DFT results

Compound  Symmetry  System  Theory  Li vacancy migration barrier along the lowest-energy path [eV]
triclinic Li$_3$WO$_4$(OH)  P$\bar{1}$  ion: Li, by: vacancy, directions: 1  r²SCAN (on a learned potential's structures, which DFT didn't relax again where its forces were small, with any size correction from that potential's own relaxations)  0.54